We ran r2SCAN ΔSCF on r2SCAN+rVV10 geometries on an N atom (in a molecule with no bond to the surface; bonded to 2 C and Hf; one of 4 alike) of intact adsorbed Hf(NEt2)4 on NH$_2$- and NH-covered beta-phase Si$_3$N$_4$(0001) (6.0 and 6.0 per nm², respectively) (surface coverage 0.67 nm⁻²) (remark: its lab check passed, but had no case like this) and found that its core-level N 1s binding energy (from the vacuum level of the adsorbate-free surface, calibrated to one measured line) is 401.86 eV, its core-level N 1s binding-energy shift (relative to the substrate's own line) is 1.44 eV, its initial-state part of the N 1s shift (relative to the substrate's own line) is 1.27 eV and its final-state (screening) part of the N 1s shift (relative to the substrate's own line) is 0.17 eV.

When an N atom (bonded to 2 C and Al) of intact adsorbed Al(NMe2)3 on amorphous HfO2 with 6.7 OH per nm² (coverage 0.84 per nm²) is calculated with r2SCAN ΔSCF on r2SCAN+rVV10 geometries (remark: its lab check passed, but had no case like this; one small patch, and a learned potential made the glass; at best metastable, as a reacted form is lower), the core-level N 1s binding energy (from the vacuum level of the adsorbate-free surface, calibrated to one measured line) is 402.42 eV.